Simulation summary

PBEsol ΔSCF on r²SCAN+rVV10 geometries predicts that a C atom (in C6H15NSi; bonded to 3 H and C; one of 4 alike) of reacted SiH3(NiPr2) (split into C6H15NSi (on Al and Ru) and 2 × H (on Ru)) on pristine RuAl(110) (coverage 1.00 per nm²) (remark: not checked against measurements; other products may be lower; the hole is probably overscreened in this small cell; a charge-transfer final state, so the main line may lie higher) has a core-level C 1s binding-energy shift (relative to C bonded to 3 H and C in gaseous SiH3(NiPr2), after adding the adsorbate-free surface's work function) of -0.44 eV. r²SCAN+rVV10 gives an α-quartz SiO₂(0001) slab with 3.5 HBr adsorbed per nm² of its initially bare, Si–O–Si-bridged face (1.44 nm² cell) (remark: a rebuilt layer, which a real surface needn't reach) a mean Bader charge before the modification (surface O bonded to 1 H of the added atoms) of -1.67 e, a mean Bader charge after the modification (surface O bonded to 1 H of the added atoms) of -1.47 e, a mean length of the intact back bonds to Si before the modification (surface O bonded to 1 H of the added atoms) of 1.609 Å and a mean length of the intact back bonds to Si after the modification (surface O bonded to 1 H of the added atoms) of 1.608 Å. ωB97M-V//ωB97X-D3(BJ) predicts that the gas-phase dissociative ionization e⁻ + Zr(MeCp)2(OMe) → Zr(MeCp)2⁺ + OCH3 + 2 e⁻ (remark: not checked against measurements) has a thermochemical threshold energy at 0 K of 9.81 eV. r²SCAN+rVV10 predicts that N-doped antipolar Pbca Hf₀.₅Zr₀.₅O₂ (6.25% of anion sites) with charge-compensating vacancies on 3.12% of the O sites (stress-free, one quasi-random Hf16Zr16O58N4 cell) (remark: not checked against measurements) has a shortest edge of the pseudocubic cell of 5.027 Å, a middle edge of the pseudocubic cell of 5.099 Å and a longest edge of the pseudocubic cell of 5.208 Å. transition-state theory with Eckart tunneling on PBE0-D3(BJ)//ωB97X-D3(BJ) predicts that the gas-phase reaction HfI4 + SiH(OSiH3)3 → HfHI3 + SiI(OSiH3)3 (second reactant: a molecular model of a hydride; surface modeled: silica) (remark: not checked against measurements; another of the model's groups binds in the highest saddle, which may lie too low) has a log10 of the rate constant in cm³ molecule⁻¹ s⁻¹ (100 °C, high-pressure limit) of -23.8, a log10 of the rate constant in cm³ molecule⁻¹ s⁻¹ (200 °C, high-pressure limit) of -22.1, a log10 of the rate constant in cm³ molecule⁻¹ s⁻¹ (300 °C, high-pressure limit) of -21.1 and a log10 of the rate constant in cm³ molecule⁻¹ s⁻¹ (400 °C, high-pressure limit) of -20.3. transition-state theory on r²SCAN+rVV10 predicts that the etch step (*N)2SiF2 + HF(g) + NH3(g) → (*N)SiF3 + *NH + NH3(g) (HF breaking the Si-N back bond, with NH3 as the proton's relay; once the site has reacted with 1 HF; the site also has a dative bond to *NH2) on β-Si₃N₄(0001) with surface densities of 6.0 NH₂/nm² and 6.0 NH/nm² (1.50 nm² cell) (remark: this method missed its lab check on barriers) has a log10 of the rate constant of crossing the barrier in s⁻¹ (from the adsorbed state, 25 °C) of -13.2, a log10 of the rate constant of crossing the barrier in s⁻¹ (from the adsorbed state, 250 °C) of -2.3 and a log10 of the rate constant of crossing the barrier in s⁻¹ (from the adsorbed state, 600 °C) of 3.5. PBEsol gives Ti on Hf's site in monoclinic HfO2 in P21/c (neutral) a distance from Ti to O (the nearest O) of 1.89 Å, a stretching force constant between Ti and O (the nearest O) of 7.2 eV/Å², a distance from Ti to O (the 2nd nearest O) of 1.92 Å, a stretching force constant between Ti and O (the 2nd nearest O) of 4.4 eV/Å², a distance from Ti to O (the 3rd nearest O) of 2.02 Å and a stretching force constant between Ti and O (the 3rd nearest O) of 2.7 eV/Å². r²SCAN gives diffusion of interstitial Ca in Ge-I (path: the lowest for long-range travel, charge +2) (remark: this method missed its lab check) a lowest principal value of the saddle's elastic dipole less the ground state's orientation average (positive if it expands the crystal) of -6.9 eV, a middle principal value of the saddle's elastic dipole less the ground state's orientation average (positive if it expands the crystal) of 7.5 eV and a highest principal value of the saddle's elastic dipole less the ground state's orientation average (positive if it expands the crystal) of 7.5 eV. scalar-relativistic r²SCAN predicts that a pair of neutral Xe and Ir atoms in vacuum (lowest electronic state found, relative to the separate atoms) (remark: not checked against measurements) has an interaction energy (0.9 Å apart) of 528.1 eV, an interaction energy (1 Å apart) of 335.4 eV and an interaction energy (1.1 Å apart) of 214.6 eV. PBE0-D3(BJ) gives the gas-phase reaction PhMe → cyclo[C(CH2)CHCHCHCHCH] + H a reaction enthalpy at 298 K of 360.6 kJ/mol and a reaction entropy at 298 K and 1 bar of 101 J/(mol K). PBE0-D3(BJ)//ωB97X-D3(BJ) predicts that the gas-phase dissociative electron attachment e⁻ + RhCp(NCMe) → Rh(NCMe)⁻ + Cp (NCMe: acetonitrile) (remark: not checked against measurements; a ground state's spin is unsure) has a thermochemical threshold energy at 0 K of 2.35 eV. ωB97X-D3(BJ) predicts that gaseous TaCl3 (name: tantalum trichloride) (remark: a ground state's spin is unsure) has a zero-point energy of 0.088 eV. r²SCAN gives an O atom (bonded to 2 In and 1 Ga; 1.52 Å from the defect) at interstitial H (charge -1; as a hydroxyl; nearest metals In at 2.6 Å, In at 2.6 Å, Zn at 2.7 Å, In at 2.8 Å and In at 2.8 Å) in amorphous oxide with a metal composition of In:Ga:Zn = 4:1:1 (remark: not checked against measurements; a learned potential made the glass; metals trap two of the electrons, and in HSE06 such forms are almost never as stable as charge +1; without the cell's charged background, about 0.2 eV higher per unit of positive charge; with the core hole its sign may differ) an initial-state O 1s binding-energy shift (relative to its element's mean in the defect-free film) of 0.01 eV and an initial-state O 1s binding-energy shift (relative to the same atom without the defect) of 0.05 eV. RPBE on rescaled r²SCAN geometries predicts that interstitial N in W in Im-3m (under 1 bar of N2, if no compound forms) (remark: the same calculation in r2SCAN missed its lab check on heats of solution) has a log10 of the solubility in N atoms per host atom (100 °C) of -28.3, a log10 of the solubility in N atoms per host atom (400 °C) of -17.5 and a log10 of the solubility in N atoms per host atom (800 °C) of -12.4. r²SCAN gives polar orthorhombic (Pca21) HfO₂ with Si on 6.25% of the cation sites (clamped to the polar phase's (001) plane at -2% biaxial strain, in its own lowest orientation, one quasi-random Hf30Si2O64 cell) (remark: not checked against measurements) a shortest edge of the pseudocubic cell of 4.897 Å, a middle edge of the pseudocubic cell of 5.096 Å and a longest edge of the pseudocubic cell of 5.192 Å. binary-encounter-Bethe (BEB) theory on Hartree-Fock orbitals with an ωB97M-V threshold gives gaseous MoClBr4 (name: tetrabromochloromolybdenum) (remark: not checked against measurements; its ionization threshold is unsure; Hartree-Fock's electronic state may differ from DFT's) a total electron-impact ionization cross section at 70 eV of 21.8 Å², a total electron-impact ionization cross section at 100 eV of 20.7 Å², a total electron-impact ionization cross section at 200 eV of 15.8 Å², a total electron-impact ionization cross section at 500 eV of 9.04 Å² and a total electron-impact ionization cross section at 1000 eV of 5.41 Å².